{"compound": "BaTiO₃", "space_group": "P4mm, no. 99", "system": "tetragonal perovskite structure, in shear on (010) along [100], other stresses relaxed", "method": "r2SCAN", "remark": "in r2SCAN the structure is unstable, or nearly so, even before it's strained", "minimum Ba–O distance at maximum stress among atoms that are neighbors in the unstrained crystal [angstrom]": 2.57, "d_max(Ba–O) at peak stress over pairs that are neighbors at zero strain [angstrom]": 3.17, "minimum Ti–O distance at maximum stress among atoms that are neighbors in the unstrained crystal [angstrom]": 1.77, "d_max(Ti–O) at peak stress over pairs that are neighbors at zero strain [angstrom]": 2.14}